Computed values

r2SCAN gives SrO in Pa-3, cubic a magnetic moment per atom of 0.00 μB/atom.
r²SCAN+rVV10 predicts that γ-GaSe in R3m, rhombohedral has a magnetic moment per atom of 0.00 μB/atom.
r2SCAN gives BaNiN in Pnma a magnetic moment per atom of 0.00 μB/atom.
r2SCAN predicts that OsNbO4 in Pca21, orthorhombic has a magnetic moment per atom of 0.00 μB/atom.
r2SCAN predicts that AlNb2N3 in P63/mmc, hexagonal has a magnetic moment per atom of 0.00 μB/atom.
r2SCAN gives HfVOsAl in F-43m a magnetic moment per atom of 0.55 μB/atom.
r2SCAN predicts that SrMg2Pt in Cmcm, orthorhombic has a magnetic moment per atom of 0.00 μB/atom.
r²SCAN+U predicts that NiBF6 in P1, triclinic (remark: the magnetic order is undecided) has a magnetic moment per atom of 0.12 μB/atom.